amorphous Fe₅₀B₂₆Co₂₄ by r2SCAN (remark: a learned potential made the glass) -> phonon heat capacity C_v(500 K) in the harmonic approximation 0.518 kJ/(kg K), phonon heat capacity C_v(600 K) in the harmonic approximation 0.529 kJ/(kg K)
amorphous 41.8Ta₂O₅–58.2HfO₂ (mol%) by r2SCAN+rVV10 (remark: a learned potential made the glass) -> phonon heat capacity C_v(100 K) in the harmonic approximation 0.123 kJ/(kg K), phonon heat capacity C_v(150 K) in the harmonic approximation 0.180 kJ/(kg K), phonon heat capacity C_v(200 K) in the harmonic approximation 0.224 kJ/(kg K), phonon heat capacity C_v(250 K) in the harmonic approximation 0.257 kJ/(kg K), phonon heat capacity C_v(300 K) in the harmonic approximation 0.282 kJ/(kg K), phonon heat capacity C_v(400 K) in the harmonic approximation 0.315 kJ/(kg K)
amorphous Ta76La24 oxide by r2SCAN+rVV10 (remark: a learned potential made the glass) -> phonon heat capacity C_v(100 K) in the harmonic approximation 0.134 kJ/(kg K), phonon heat capacity C_v(150 K) in the harmonic approximation 0.193 kJ/(kg K), phonon heat capacity C_v(200 K) in the harmonic approximation 0.237 kJ/(kg K), phonon heat capacity C_v(250 K) in the harmonic approximation 0.271 kJ/(kg K), phonon heat capacity C_v(300 K) in the harmonic approximation 0.296 kJ/(kg K), phonon heat capacity C_v(400 K) in the harmonic approximation 0.329 kJ/(kg K)
amorphous Ge₂₆Si₂₃Te₅₁ by r2SCAN+rVV10 (remark: a learned potential made the glass) -> phonon heat capacity C_v(500 K) in the harmonic approximation 0.269 kJ/(kg K), phonon heat capacity C_v(600 K) in the harmonic approximation 0.271 kJ/(kg K)
amorphous 35.1Ta₂O₅–14.2Bi₂O₃–26.9HfO₂–23.9TiO₂ (mol%) by r2SCAN+rVV10 (remark: a learned potential made the glass) -> phonon heat capacity C_v(100 K) in the harmonic approximation 0.133 kJ/(kg K), phonon heat capacity C_v(150 K) in the harmonic approximation 0.192 kJ/(kg K), phonon heat capacity C_v(200 K) in the harmonic approximation 0.237 kJ/(kg K), phonon heat capacity C_v(250 K) in the harmonic approximation 0.272 kJ/(kg K), phonon heat capacity C_v(300 K) in the harmonic approximation 0.297 kJ/(kg K), phonon heat capacity C_v(400 K) in the harmonic approximation 0.331 kJ/(kg K)
amorphous 54.1TiO₂–37.8ZrO₂–8.1Ta₂O₅ (mol%) by r2SCAN+rVV10 (remark: a learned potential made the glass) -> phonon heat capacity C_v(500 K) in the harmonic approximation 0.581 kJ/(kg K), phonon heat capacity C_v(600 K) in the harmonic approximation 0.602 kJ/(kg K)
amorphous Si77B23 oxide by r2SCAN+rVV10 (remark: a learned potential made the glass) -> phonon heat capacity C_v(100 K) in the harmonic approximation 0.275 kJ/(kg K), phonon heat capacity C_v(150 K) in the harmonic approximation 0.424 kJ/(kg K), phonon heat capacity C_v(200 K) in the harmonic approximation 0.552 kJ/(kg K), phonon heat capacity C_v(250 K) in the harmonic approximation 0.662 kJ/(kg K), phonon heat capacity C_v(300 K) in the harmonic approximation 0.757 kJ/(kg K), phonon heat capacity C_v(400 K) in the harmonic approximation 0.906 kJ/(kg K)
amorphous Si₈₅C₁₅ (ρ = 2.364 g/cm³) by r2SCAN+rVV10 (remark: a learned potential made the glass) -> phonon heat capacity C_v(500 K) in the harmonic approximation 0.870 kJ/(kg K), phonon heat capacity C_v(600 K) in the harmonic approximation 0.898 kJ/(kg K)
amorphous Fe₅₅P₂₀Hf₁₇B₈ by r2SCAN (remark: a learned potential made the glass) -> phonon heat capacity C_v(500 K) in the harmonic approximation 0.350 kJ/(kg K), phonon heat capacity C_v(600 K) in the harmonic approximation 0.354 kJ/(kg K)
amorphous Ge₃₈Sb₁₉S₄₃ by r2SCAN+rVV10 (remark: a learned potential made the glass) -> phonon heat capacity C_v(100 K) in the harmonic approximation 0.236 kJ/(kg K), phonon heat capacity C_v(150 K) in the harmonic approximation 0.295 kJ/(kg K), phonon heat capacity C_v(200 K) in the harmonic approximation 0.328 kJ/(kg K), phonon heat capacity C_v(250 K) in the harmonic approximation 0.346 kJ/(kg K), phonon heat capacity C_v(300 K) in the harmonic approximation 0.357 kJ/(kg K), phonon heat capacity C_v(400 K) in the harmonic approximation 0.369 kJ/(kg K)
amorphous Fe₇₄Al₁₃B₁₃ by r2SCAN (remark: a learned potential made the glass) -> phonon heat capacity C_v(500 K) in the harmonic approximation 0.512 kJ/(kg K), phonon heat capacity C_v(600 K) in the harmonic approximation 0.520 kJ/(kg K)
amorphous W55Mo45 by r2SCAN (remark: a learned potential made the glass; some cells are partly ordered) -> phonon heat capacity C_v(100 K) in the harmonic approximation 0.117 kJ/(kg K), phonon heat capacity C_v(150 K) in the harmonic approximation 0.143 kJ/(kg K), phonon heat capacity C_v(200 K) in the harmonic approximation 0.155 kJ/(kg K), phonon heat capacity C_v(250 K) in the harmonic approximation 0.161 kJ/(kg K), phonon heat capacity C_v(300 K) in the harmonic approximation 0.164 kJ/(kg K), phonon heat capacity C_v(400 K) in the harmonic approximation 0.168 kJ/(kg K)
amorphous Si₀.₆₅Al₀.₃₅O₀.₆₇₈N₀.₇₆₅ by r2SCAN+rVV10 (remark: a learned potential made the glass) -> phonon heat capacity C_v(500 K) in the harmonic approximation 0.976 kJ/(kg K), phonon heat capacity C_v(600 K) in the harmonic approximation 1.04 kJ/(kg K)
amorphous Si₀.₇₂Ca₀.₁₇Y₀.₁₁O₀.₅₆₂N₀.₈₀₉ by r2SCAN+rVV10 (remark: a learned potential made the glass) -> phonon heat capacity C_v(100 K) in the harmonic approximation 0.215 kJ/(kg K), phonon heat capacity C_v(150 K) in the harmonic approximation 0.350 kJ/(kg K), phonon heat capacity C_v(200 K) in the harmonic approximation 0.465 kJ/(kg K), phonon heat capacity C_v(250 K) in the harmonic approximation 0.562 kJ/(kg K), phonon heat capacity C_v(300 K) in the harmonic approximation 0.641 kJ/(kg K), phonon heat capacity C_v(400 K) in the harmonic approximation 0.757 kJ/(kg K)
amorphous Fe56B31Sc13 by r2SCAN (remark: a learned potential made the glass) -> phonon heat capacity C_v(500 K) in the harmonic approximation 0.570 kJ/(kg K), phonon heat capacity C_v(600 K) in the harmonic approximation 0.583 kJ/(kg K)
amorphous 52.7In₂O₃–47.3ZnO (mol%) by r2SCAN+rVV10 (remark: a learned potential made the glass) -> phonon heat capacity C_v(100 K) in the harmonic approximation 0.180 kJ/(kg K), phonon heat capacity C_v(150 K) in the harmonic approximation 0.259 kJ/(kg K), phonon heat capacity C_v(200 K) in the harmonic approximation 0.318 kJ/(kg K), phonon heat capacity C_v(250 K) in the harmonic approximation 0.360 kJ/(kg K), phonon heat capacity C_v(300 K) in the harmonic approximation 0.389 kJ/(kg K), phonon heat capacity C_v(400 K) in the harmonic approximation 0.424 kJ/(kg K)